DFT results

- tetragonal TiVH<sub>4</sub> (I4<sub>1</sub>/amd): r2SCAN net magnetic moment 0.2 μB per atom
- W2SeS3 (P-6m2): r2SCAN+D4 formation energy -0.8 eV per atom
- tetragonal La<sub>5</sub>ScSb<sub>3</sub> (I4/mmm): r2SCAN volume 32 Å³ per atom
- hexagonal BaTaSe<sub>3</sub> (P6<sub>3</sub>/mmc): HSE06 theoretical band gap 0.0 eV
- monoclinic Na<sub>2</sub>Cd<sub>2</sub>Si<sub>2</sub>O<sub>7</sub> (C2): r2SCAN formation energy -2.3 eV per atom
- KCaH3 (Pnma): HSE06 theoretical band gap 4.5 eV
- rhombohedral Ni<sub>3</sub>MnCl<sub>8</sub> (R-3m): r2SCAN+U density 3.34 g/cm³, energy above competing phases 9 meV/atom
- double perovskite Cs<sub>2</sub>AgAuCl<sub>6</sub> (I4/mmm): HSE06 theoretical band gap 1.0 eV
- hexagonal Sc<sub>2</sub>(SO<sub>3</sub>)<sub>3</sub> (P6<sub>3</sub>/m): r2SCAN volume 15 Å³ per atom
- monoclinic B<sub>3</sub>Se<sub>2</sub>S<sub>3</sub>I<sub>4</sub> (P2/m): r2SCAN+rVV10 volume 31 Å³ per atom
- tetragonal Mg<sub>4</sub>TeSe<sub>2</sub>S (I-42m): DD-RSH-CAM with spin-orbit coupling theoretical excess of the least direct gap over the band gap by DD-RSH-CAM 0.00 eV
- orthorhombic SrCuAlS<sub>3</sub> (Cmcm): r2SCAN+rVV10 density 4.09 g/cm³, energy above competing phases 135 meV/atom, cohesive energy 4.52 eV/atom
- hexagonal Zr<sub>3</sub>Ti<sub>5</sub>Mo (P-62m): r2SCAN net magnetic moment 0.0 μB per atom
- cubic KIF<sub>6</sub> (potassium hexafluoroiodate(V)) (Fm-3m): PBE0 net magnetic moment 0.0 μB per atom
- monoclinic Na<sub>3</sub>Cr<sub>3</sub>Ti<sub>2</sub>O<sub>10</sub> (Cm): r2SCAN density 3.84 g/cm³, energy above competing phases 8 meV/atom, cohesive energy 5.50 eV/atom
- rhombohedral Lu<sub>3</sub>SeSF<sub>5</sub> (R3m): the Wannier-Mott model (on r2SCAN's masses and permittivity) theoretical binding energy of the exciton that the optical gap counts 0.17 eV
- monoclinic Na<sub>4</sub>Mn<sub>2</sub>(P<sub>2</sub>O<sub>7</sub>)F<sub>6</sub> (P2/c): r2SCAN+U density 3.20 g/cm³, energy above competing phases -11 meV/atom
- monoclinic Cu<sub>3</sub>AuI<sub>6</sub> (C2/m): r2SCAN+rVV10 formation energy -0.1 eV per atom
- La3Fe2Ta2O12 (P1): PBE density 7.07 g/cm³, energy above competing phases 83 meV/atom, cohesive energy 6.73 eV/atom, states at Fermi level 0.22 per eV per atom
- rhombohedral CrF<sub>3</sub> (chromic fluoride) (R-3c): r2SCAN+U+rVV10 density 4.03 g/cm³, energy above competing phases -216 meV/atom [expt.: density = 3.78 g/cm³ (specific gravity, anhydrous)]
- monoclinic KGdGeS<sub>4</sub> (P2<sub>1</sub>): PBE net magnetic moment 0.0 μB per atom
- rhombohedral PdAu<sub>2</sub>Bi<sub>3</sub> (R3m): r2SCAN net magnetic moment 0.0 μB per atom
- monoclinic IrSBr (C2/m): r2SCAN+rVV10 net magnetic moment 0.0 μB per atom
- orthorhombic Cr<sub>2</sub>O<sub>3</sub> (chromium sesquioxide) (Pccn): r2SCAN+U formation energy -2.2 eV per atom [expt.: Cr2O3 (R-3c): formation enthalpy = -273 kcal/mol, or -2.37 eV/atom]